Simulation summary

Crystal, Symmetry, Functional, Remark, Static dielectric constant
BaNbNO2, "P4mm, no. 99", GGA-PBEsol, doubtful, 50.2